Task: estimate the rev-vdW-DF2 result for Ga in place of one Si atom 0.6 Å below the Co/Si-terminated CoSi(100) surface (remark: this method missed its lab check on pure metals).
Answer: segregation energy relative to the equivalent site 4.4 Å below the surface (negative if this site is favored) -0.26 eV

Task: estimate the DFT (r2SCAN) result for substitutional Zr solute on the Ru site at the (0001) growth fault (I1) in hexagonal Ru in P63/mmc (remark: not checked against measurements).
Answer: E_seg at the site nearest the fault plane, negative for binding -0.398 eV

Task: estimate the RPBE on rescaled rev-vdW-DF2 geometries result for Pt replacing one Ni atom in the topmost atomic layer of the Ni-terminated (100) surface of δ-Ni2Si (axes b < a < c) (remark: the same calculation in rev-vdW-DF2 missed its lab check on pure metals; run without spin, though it may be magnetic).
Answer: segregation energy relative to the equivalent site 4.4 Å below the surface (negative if this site is favored) -0.37 eV

Task: estimate the r2SCAN (VASP) result for germanium replacing silicon at the intrinsic stacking fault on the (111) plane in cubic Si in Fd-3m (charge 0) (remark: not checked against measurements).
Answer: E_seg at the site nearest the fault plane, negative for binding -0.010 eV and segregation energy at the lowest-energy site near the fault (negative = bound) -0.012 eV

Task: estimate the DFT (r2SCAN) result for Pd on Cu's site at the intrinsic stacking fault on (111) in Cu in Fm-3m (remark: not checked against measurements).
Answer: E_seg at the site nearest the fault plane, negative for binding 0.004 eV and segregation energy at the lowest-energy site near the fault (negative = bound) -0.005 eV

Q: What does PBEsol on rescaled r2SCAN geometries (VASP) give for Bi_P at the (111) CTB in cubic BP in F-43m (a rotation twin, charge 0) (remark: not checked against measurements)?
A: The E_seg at the site nearest the fault plane, negative for binding is -0.164 eV.

Task: estimate the RPBE on rescaled r2SCAN geometries (VASP) result for molybdenum replacing aluminum at the intrinsic stacking fault on the (111) plane in cubic Al in Fm-3m (remark: not checked against measurements; the reference site may not be converged).
Answer: E_seg at the site nearest the fault plane, negative for binding 0.029 eV and segregation energy at the lowest-energy site near the fault (negative = bound) -0.071 eV

Q: What does r2SCAN (VASP) give for interstitial Cu at the coherent twin boundary on (111) in InP in F-43m (a rotation twin, charge +1) (remark: not checked against measurements; uncertain by about 0.005 eV from the potential step across the fault)?
A: The minimum segregation energy over sites in the planar fault, for the side of the polar fault on which the defect has the lower energy, negative if bound to the fault is -0.009 eV.

Q: What does PBEsol on r2SCAN geometries give for interstitially incorporated sodium at the (10-10)-plane IDB* between inversion domains in hexagonal AlN in P63mc (charge +1) (remark: not checked against measurements)?
A: The minimum segregation energy over the fault sites (E_seg < 0 when bound) is -1.221 eV.

Task: estimate the RPBE on r2SCAN geometries result for Ge on Au's site at the top of the slip by 1/6[11-2] on (111) in Au in Fm-3m (remark: not checked against measurements).
Answer: E_seg at the site nearest the fault plane, negative for binding -0.039 eV

Q: What does PBEsol on r2SCAN geometries give for Y on Ga's site at the I1 stacking fault on (0001) in GaN in P63mc (charge 0) (remark: not checked against measurements)?
A: The E_seg at the site nearest the fault plane, negative for binding is 0.009 eV and the segregation energy at the lowest-energy site near the fault (negative = bound) is 0.004 eV.

Task: estimate the r2SCAN (VASP) result for yttrium replacing aluminum at the intrinsic stacking fault on the (111) plane in cubic AlP in F-43m (charge 0) (remark: not checked against measurements).
Answer: E_seg at the site nearest the fault plane, negative for binding -0.161 eV and change in the fault energy per 1% of sites (of the Al sites, estimated for a dilute random solution) -3.4 mJ/m²

Q: What does PBEsol on r2SCAN geometries give for Cd on Rh's site at the intrinsic stacking fault on (111) in Rh in Fm-3m (remark: not checked against measurements)?
A: The E_seg at the site nearest the fault plane, negative for binding is -0.130 eV.

Task: estimate the RPBE on rescaled rev-vdW-DF2 geometries result for carbon replacing one aluminum atom in the outermost layer of the (110) surface of NiAl terminated by aluminum and nickel (C relaxes off the site) (remark: the same calculation in rev-vdW-DF2 missed its lab check on pure metals; reference state: metastable, as a structure with a displaced host atom lies lower).
Answer: segregation energy relative to the equivalent site 4.2 Å below the surface (negative if this site is favored) -0.75 eV

Task: estimate the HSE06 on r2SCAN geometries result for tin replacing arsenic at the intrinsic stacking fault on the (111) plane in cubic AlAs in F-43m (charge -1) (remark: not checked against measurements).
Answer: dopant segregation energy at the site closest to the fault plane, taken from the side of the polar fault with the lower dopant energy, negative values meaning segregation is favored -0.004 eV and minimum segregation energy over sites near the planar fault, for the side of the polar fault on which the defect has the lower energy, negative if bound to the fault -0.012 eV

Task: estimate the HSE06 on r2SCAN geometries result for substitutional Ge solute on the N site at the (0001) growth fault (I1) in hexagonal InN in P63mc (charge -1) (remark: not checked against measurements).
Answer: dopant segregation energy at the site closest to the fault plane, taken from the side of the polar fault with the lower dopant energy, negative values meaning segregation is favored -0.096 eV